First-principles data

Calculations on the gas-phase dissociation AsF2 → AsF + F with ωB97M-V//ωB97X-D3(BJ) (remark: not checked against measurements) yield a bond dissociation energy (BDE) at 0 K of 4.58 eV. With ωB97M-V//ωB97X-D3(BJ), we obtain for cleavage of the ScF2–F bond in gas-phase ScF3 (remark: not checked against measurements) a bond dissociation energy (BDE) at 0 K of 6.78 eV. With B2GP-PLYP-D3(BJ)//ωB97X-D3(BJ), we obtain for the gas-phase dissociation SeHPh → SePh + H (remark: not checked against measurements) a bond dissociation energy (BDE) at 0 K of 3.00 eV. With CCSD(T)//ωB97X-D3(BJ), we obtain for the gas-phase dissociation CHF2CHF → CHF=CHF + F (parent molecule: 1,2,2-trifluoroethyl radical) (remark: not checked against measurements) a bond dissociation energy (BDE) at 0 K of 2.35 eV. Calculations on cleavage of the TeF–H bond in gas-phase TeHF with CCSD(T)//ωB97X-D3(BJ) (remark: not checked against measurements) yield a bond dissociation energy (BDE) at 0 K of 2.63 eV. With PBE0-D3(BJ)//ωB97X-D3(BJ), we obtain for the gas-phase dissociation CuH(dmap) → Cu(dmap) + H (dmap: 1-dimethylamino-2-propoxo) (remark: not checked against measurements; the double hybrid and the other functionals disagree) a bond dissociation energy (BDE) at 0 K of 2.38 eV. With B2GP-PLYP-D3(BJ)//ωB97X-D3(BJ), we obtain for cleavage of the SnBr3–I bond in gas-phase SnBr3I (remark: not checked against measurements) a bond dissociation energy (BDE) at 0 K of 2.37 eV. Calculations on the gas-phase dissociation SbHF → SbF + H with ωB97M-V//ωB97X-D3(BJ) (remark: not checked against measurements) yield a bond dissociation energy (BDE) at 0 K of 2.56 eV. Calculations on the gas-phase dissociation HfCl2(OiPr) → HfCl(OiPr) + Cl with r2SCAN-D4//ωB97X-D3(BJ) (remark: not checked against measurements; the spin-orbit correction may lower a closed shell slightly too much) yield a bond dissociation energy (BDE) at 0 K of 5.44 eV. Calculations on BH(PH3) → BH + PH3 (gas phase) with PBE0-D3(BJ)//ωB97X-D3(BJ) (remark: not checked against measurements) yield a bond dissociation energy (BDE) at 0 K of 1.38 eV. With ωB97M-V//ωB97X-D3(BJ), we obtain for cleavage of the CH2BrCH2–H bond in gas-phase C2H5Br (parent molecule: bromoethane) (remark: not checked against measurements) a bond dissociation energy (BDE) at 0 K of 4.21 eV. Calculations on the gas-phase dissociation MoCp(CO)2 → Mo(CO)2 + Cp with PBE0-D3(BJ)//ωB97X-D3(BJ) (remark: not checked against measurements; a ground state's spin is unsure) yield a bond dissociation energy (BDE) at 0 K of 4.32 eV.